Calculated properties

Formula & Theory & Remark & Energy of substitutional Co relative to the lowest-energy Co configuration there [eV] & Energy of substitutional Co paired with an Cu-site vacancy, relative to the lowest-energy Co state there [eV] & Energy of interstitial or interstitialcy Co above the most favourable Co configuration there [eV] \\
\hline
Co diffusion along the Σ9 (114)[1-10] symmetric tilt grain boundary in fcc Cu & DFT (r2SCAN) & this method missed its lab check & 0.00 & 0.88 & 1.75 \\